First-principles data

Q: What does r²SCAN give for oxygen interstitial (O_i) in amorphous InGaZnO4 (charge -1, with O bonded to Ga at 1.90 Å, Zn at 1.94 Å, Zn at 2.08 Å) (remark: a learned potential made the glass)?
A: The net Bader charge of that oxygen atom is -0.94 e.